Calculations on Pt₃CoHf₂Si₄ in C222 with PW91 (remark: doubtful: it includes the strain energy of another functional's geometry) yield a formation energy from the elements of -0.70 eV atom⁻¹.
With TPSS, we obtain for ordered InGa₀.₅Al₀.₅O₃ in P6̄m2 a formation energy from the elements of -2.07 eV atom⁻¹.
Calculations on ordered Hf₀.₅Zr₀.₂₅Ti₀.₂₅O₂ in Pmm2 with r²SCAN yield a formation energy from the elements of -3.57 eV atom⁻¹.
With rev-vdW-DF2, we obtain for Cu₂Mg₃O₄Cl₂ in I4/mmm a formation energy from the elements of -1.59 eV atom⁻¹.